Calculated properties

Within GGA-PBEsol, TaPd2 in Immm (remark: not checked against measurements) is found to have an areal ballistic conductance for transport normal to the (111) plane of 0.935 ×10¹⁵ S/m² and a mean ballistic G/A, averaged over all planes of 0.820 ×10¹⁵ S/m².
Within ωB97X-D3(BJ), gaseous Hf(CH2tBu)Cl3⁻ (doublet, anion of: trichloro(neopentyl)hafnium) is found to have an E_ZPE of 4.116 eV.
Within ωB97M-V//ωB97X-D3(BJ), the gas-phase dissociative electron attachment e⁻ + SnMe3Ph → SnMe2Ph⁻ + CH3 (remark: not checked against measurements) is found to have a thermochemical threshold E_th(0 K) of 1.15 eV.
Within optB88-vdW//rev-vdW-DF2, the elementary step chain-C6* → 2 CCC* over Rh(111) (chain-C6: a chain of bare carbon atoms) (remark: not checked against measurements) is found to have an energy of reaction with all species adsorbed separately of 0.33 eV.
the gas-phase oxidative addition Ru(acac)2(CO) + SiH4 → RuH(SiH3)(acac)2(CO) (acac: acetylacetonate) was studied in ωB97X-D3(BJ) (remark: a species has a lower, rearranged form), where its reaction entropy ΔS_r (298 K, 1 bar) equals -146.0 J/(mol K) and its ΔZPE of reaction equals 10.0 kJ/mol.
Within ωB97M-V without VV10//ωB97X-D3(BJ), gaseous As(vinyl) (name: vinylarsenic) is found to have a dipole moment of 0.90 D.
A Hf atom (bonded to 5 O at 1.92 to 2.19 Å; 0.5 Å into the amorphous SiO2 from the SiO2/HfO2 interface nearest the channel's upper face) in a stack of HfO2/SiO2 on Si(001) (model 2) was studied in PBEsol ΔSCF on HSE06 geometries (remark: atoms' shifts narrowly missed their lab check; one small model of the interface; a final state kept from drawing electrons into an empty level; the frozen core made Hf's shifts 21% too large in test molecules; includes this model's interface dipole), where its Hf 4f XPS peak shift towards higher binding energy from the average position inside the amorphous HfO2 equals 0.80 eV, its initial-state component of the hafnium 4f chemical shift from the mean peak position inside the amorphous HfO2 equals 0.53 eV and its final-state part of the Hf 4f CLS (vs. a-HfO2 interior mean) equals 0.27 eV.
Within r2SCAN+rVV10, initially bare Ru(0001), after adsorbing 5.3 F per nm² (0.76 nm² cell) (remark: from a provisional projection) is found to have a mean ICOHP in the starting surface of the ruthenium–ruthenium back bonds that remain intact, surface Ru subsequently bonded to 1 added F of -1.57 eV and a mean ICOHP of remaining ruthenium–ruthenium back bonds after the modification at surface Ru attached to 1 added F of -1.50 eV.
Within HSE06+rVV10 on r2SCAN+rVV10 geometries, one manganese adatom on free-standing graphene bearing a Stone-Wales defect (remark: not checked against measurements; assumes that the spin changes freely) is found to have a cross-layer diffusion barrier starting at the landing site of 4.42 eV.
the 180° domain wall on (100) in polar orthorhombic (Pca21) HfO2 (with the tetragonal pattern kept and the polar layers in register, at -3% biaxial strain across the polar axis) was studied in HSE06 on r2SCAN+rVV10 geometries (remark: not checked against measurements), where its calculated band gap (of a single domain, on the supercell's k-mesh) equals 6.04 eV, its calculated band gap (with the walls, on the supercell's k-mesh) equals 5.92 eV, its ΔE_VBM relative to a single domain equals 0.03 eV and its E_c − E_c(single domain) equals -0.09 eV.
A Si dangling bond (backed by three Si, a centre of the Pb family) with N in place of the Si near the interface of SiO2/Si0.75Ge0.25(110) strained to Si (Si0.75Ge0.25 side of interface 2, d = 0.8 Å) was studied in HSE06 (remark: one site in one model), where its total spin moment in charge state 0 equals 0.00 μ_B, its d_min of the N atom (bond to Si, q = 0) equals 1.809 Å and its IAO charge of the N atom, charge state 0 equals -1.01 e.
Within transition-state theory on r2SCAN+rVV10, the reaction SiCl4(g) → SiCl3* + Cl* (dissociative adsorption) at two bonded surface atoms (bare Si and bare Si) on otherwise hydrogen-covered silicon (110) surface (1.25 nm² supercell) (remark: this method missed its lab check on barriers) is found to have a log10 of the rate coefficient in s⁻¹ for crossing the barrier out of the adsorbed state at 800 °C of 10.0 and a log10 of the rate coefficient in s⁻¹ for crossing the barrier out of the adsorbed state at 1000 °C of 10.3.